Ta5Mo [Cmmm]; HSE06; density of states N(E) averaged over approximately EF ± 0.4 eV 0.939 states/eV per atom; highest Γ-point phonon frequency of the simulation cell 192.0 cm-1
RuGe [Pnma]; r²SCAN; density of states N(E) averaged over approximately EF ± 0.4 eV 0.744 states/eV per atom; highest Γ-point phonon frequency of the simulation cell 272.8 cm-1
Ba3PbSbSe2Br [Immm]; r²SCAN; density of states N(E) averaged over approximately EF ± 0.4 eV 0.115 states/eV per atom; highest Γ-point phonon frequency of the simulation cell 134.6 cm-1
LaAuGa [Imm2]; r²SCAN; density of states N(E) averaged over approximately EF ± 0.4 eV 0.449 states/eV per atom; Drude ħω_p (rms average over x, y and z) 2.944 eV; ρ0λ averaged over transport directions 27.78 10⁻¹⁶ Ω m²
Y4Pb7Ge [Cm]; PBEsol (remark: doubtful); density of states N(E) averaged over approximately EF ± 0.4 eV 0.556 states/eV per atom
InNiBi [F-43m]; HSEsol; density of states N(E) averaged over approximately EF ± 0.4 eV 0.367 states/eV per atom; highest Γ-point phonon frequency of the simulation cell 164.5 cm-1
Y8Ru2CoNi [P422]; MS0; density of states N(E) averaged over approximately EF ± 0.4 eV 1.031 states/eV per atom
niobium disulphide [C2/m]; rVV10; density of states N(E) averaged over approximately EF ± 0.4 eV 0.556 states/eV per atom; highest Γ-point phonon frequency of the simulation cell 376.5 cm-1